r2SCAN+rVV10//rev-vdW-DF2 gives the dissociation of adsorbed CCO to adsorbed CO and C on the Mo(321) surface with atomic oxygen preadsorbed at a coverage of 18.9 nm⁻² (1.11 nm² cell) (remark: not checked against measurements; the surface itself rearranges; the layer rearranges into a lower form than its reference; an adsorbed state may be short-lived; the layer rearranges into a higher form than its reference, and a lower one may exist; the layer has a lower arrangement that the search missed; may include a further rebuilding of the surface) a ΔE_rxn (species adsorbed separately) of -1.85 eV.
HSE06 predicts that Cu on Al's site in alpha-Al2O3 (R-3c) (net spin 1 μB at charge -1 and 0 μB at charge -2) has a (−2/−1) CTL above the VBM of 5.10 eV and a (−2/−1) CTL below the CBM of 3.01 eV.
rev-vdW-DF2//r2SCAN+rVV10 predicts that the reaction O-H* + SiMe(NMe2)3 → O-SiMe(NMe2)2* + HNMe2 (first ligand exchange) on α-cristobalite SiO2(101) with a single-silanol surface concentration of 4.9 × 10¹⁴ cm⁻² (1.63 nm² cell) (remark: not checked against measurements) has an adsorption energy prior to reaction (negative values indicate binding) of -0.99 eV, an overall reaction energy ΔE (isolated reactants → isolated products) of -1.00 eV, an energy of reaction ΔEr at the most favourable site studied (reactants and products both separated) of -1.28 eV, an energy of reaction with all products still adsorbed, relative to the isolated reactants of -1.31 eV and a volatile by-product desorption energy of 0.31 eV.
r2SCAN+rVV10 predicts that a chlorotrimethylsilane molecule adsorbed on the clean (100) face of ZrN (coverage 0.73 per nm², intact) (remark: the program warned about an electronic state; at best metastable, as a reacted form is lower in r2SCAN+rVV10) has a net QTAIM charge of the adsorbate of -0.10 e and an adsorption-induced work function change of -0.49 eV.
r2SCAN+rVV10//rev-vdW-DF2 gives the reaction Ru(C2H5)Cl3* + H* → RuCl3* + C2H6* on the Al/Ru-terminated RuAl(110) surface (remark: the same calculation in rev-vdW-DF2 missed its lab check; the saddle is only one stage's, and another may be higher; DFT didn't follow the whole path; the slab's lower magnetic state isn't used) an activation barrier from reactants adsorbed at infinite separation of 1.01 eV.
r2SCAN predicts that a Ga atom (neighbours O at 1.82, 1.89 and 1.91 Å; H at 1.57 Å; nearest metal In at 2.96 Å; 1.57 Å from the defect) at an O vacancy holding one H (charge -1; as H on metal; the missing O was bonded to 2 In, 1 Ga and 1 Zn; nearest metals In at 2.1 Å, Zn at 2.1 Å, Ga at 2.3 Å, In at 2.9 Å and Ga at 3.4 Å) in amorphous multicomponent oxide with In, Ga and Zn cations in a mole ratio of 2:3:1 (remark: not checked against measurements; a learned potential made the glass; it may ionize in a larger cell; metals trap two of the electrons, and in HSE06 such forms are almost never as stable as charge +1; without the cell's charged background, about 0.2 eV higher per unit of positive charge; with the core hole its sign may differ) has an initial-state chemical shift of the Ga 1s binding energy from its mean in the defect-free film of -0.21 eV and a defect-induced initial-state shift in the Ga 1s binding energy of the same atom of 0.29 eV.
r2SCAN+rVV10 on rev-vdW-DF2 geometries predicts that an ordered monolayer of the phosphonic acid C12H11O3P (R-PO(OH)2 → RPO3H* + ½ H2, R = biphenyl-4-yl) on adsorbate-free Al(111) surface (4.84 molecules per nm², 2 per cell) (remark: not checked against measurements) has a work function of the bare surface of 4.17 eV.
RPBE//rev-vdW-DF2 gives the reaction HI* → H* + I* on Ru(0001) precovered with 1.9 (Cp) per nm² (1.59 nm² cell) (remark: the clean surface's value is doubtful; the clean surface's cell may differ in width) a coverage-induced shift of the transition-state energy from its clean-surface value, both relative to the gas phase of 0.41 eV.
r2SCAN on PBEsol geometries gives random substitution of rhodium by tungsten in cubic RhAl (rhodium aluminide) (Pm-3m) (11.8 per 100 lattice sites, or 24% of the Rh sites) a Fermi-level DOS per atom of 0.33 states/(eV atom).
rev-vdW-DF2 gives the reaction Ni(Me-amd)2* → Ni(CH3NC(CH3)NCH2)(Me-amd)* + H* on Ni/Si-terminated NiSi(111) precovered with 5.2 Cl per nm² (1.54 nm² cell, Me-amd: N,N'-dimethylacetamidinate) (remark: this method missed its lab check on clean surfaces' barriers; the layer rearranges into a higher form than its reference, and a lower one may exist; the search may have missed a lower arrangement of the layer) an activation energy (Ea) relative to the adsorbed reactant state of 1.12 eV, a transition-state energy relative to the gas-phase reactant of -2.79 eV and a coverage-induced shift of the transition-state energy from its clean-surface value, both relative to the gas phase of 0.68 eV.
harmonic transition-state theory on rev-vdW-DF2 predicts that the elementary step SiH3CH3* → CH3* + SiH3* on the Si-terminated C54-TiSi2(111) slab bearing 17.6 Ti per nm² (1.36 nm² cell) (remark: this method missed its lab check on clean surfaces' barriers; the barrier may be far too high, as the path may not begin at the reactant's lowest pose; the program warned about an electronic state; the path may rise further; only an estimate, as no saddle converged; further bonds break past the saddle) has a log10 of the fraction of gas-phase collisions with the surface that lead to reaction at 300 °C of 0.0.
r2SCAN+rVV10//rev-vdW-DF2 predicts that the reaction iPr-dad* → CH3CH(CH3)NCHCH* + CH3CH(CH3)N* on Al-terminated NiAl(100) (iPr-dad: 1,4-diisopropyl-1,4-diazabutadiene) (remark: not checked against measurements) has a ΔE_rxn (species adsorbed separately) of -0.75 eV.
HSE06 predicts that Ga on Sb's site next to a vacancy of Sb in zinc-blende GaSb (F-43m) (in its lowest form at each charge) (remark: not checked against measurements) has a relaxation volume in charge state 0 of -21.3 Å^3, a biaxial strain coefficient of the defect formation energy ((001) plane, tensile positive), lowest value over all orientations, charge state 0 of 41 meV/%, a largest (most positive or least negative) strain derivative of the formation energy among defect orientations, (001) biaxial tension, q = 0 of 126 meV/%, a strain derivative of the defect formation energy for uniaxial stress along [110] (tensile strain positive), charge state 0, minimum over defect orientations of -15 meV/% and a strain sensitivity of the defect formation energy under [110] uniaxial tensile stress, signed maximum over orientations (q = 0) of 137 meV/%.
LDA gives perovskite SrZrO3 with 1 Bi for Sr and 1 Li for Sr in 8 formula units (lowest arrangement found, stress-free, space group Pm, pseudocubic axes a ≤ b ≤ c) (remark: the same calculation in r2SCAN+rVV10 missed its lab check; the cell is polar, so this may be a frozen ferroelectric's response) a soft TO mode frequency for E ∥ a of 63 1/cm, a frequency of the b-polarised soft phonon of 104 1/cm, a frequency of the soft mode polarized along c of 65 1/cm, a ratio of the soft-mode dielectric strength to the ionic permittivity along a of 0.11, a fraction of the b-axis ionic permittivity due to the soft mode of 0.10 and a fractional soft-mode contribution to ε_ion along c of 0.20.
harmonic transition-state theory on rev-vdW-DF2 gives the reaction Ir(MeCp)(chd)* → Ir(chd)* + (MeCp)* on Ir(100) (chd: 1,3-cyclohexadiene) (remark: this method missed its lab check on barriers) a log10 of the reverse reaction rate per site in s⁻¹ at unit coverages and 300 °C of -3.8 and a log10 of the fraction of gas-phase collisions with the surface that lead to reaction at 300 °C of 0.0.
r2SCAN predicts that Fd-3m Ge with [Zn_Ge] = 1.4×10²¹ cm⁻³ (3.12% of lattice sites) (periodic array of neutral dopants, at the undoped r2SCAN lattice, no spin-orbit coupling, conduction band edge taken at L) (remark: not checked against measurements) has a dopant-induced energy shift of the lowest-lying state split from the valence-band edge of -0.949 eV, a share of the valence-band-edge spectral weight in the lowest split level of 9 %, a change in energy with doping of the next-to-lowest level arising from valence band edge splitting of 0.321 eV and a SW of the 2nd-lowest VBM sublevel of 89 %.